Simulation summary

TbCd3 (P63/mmc) was studied in r²SCAN, where its shear modulus equals 21 GPa and its Young's modulus equals 56 GPa. Within r²SCAN+rVV10, cubic La3GaO (#221) is found to have a bulk modulus of 75 GPa. rhombohedral Al6C3N2 (#166) was studied in r²SCANh, where its calculated band gap equals 0.49 eV. cubic LiSbF4 (#198) was studied in r²SCAN+rVV10, where its volume equals 13.0 Å³ per atom. Within r²SCAN+rVV10, triclinic Ag4TeS5 (#1) is found to have a volume of 21.3 Å³ per atom. Within r²SCAN+rVV10, rhombohedral TiTa3O6 (#148) is found to have a bulk modulus of 176 GPa. Within r²SCAN+rVV10, monoclinic Y5Se2S5 (#12) is found to have an energy of formation of -2.34 eV per atom. Within r²SCAN, the (11-26) surface of Ni6ZnGa8 (R-3) (no spin) is found to have a work function of 4.76 eV.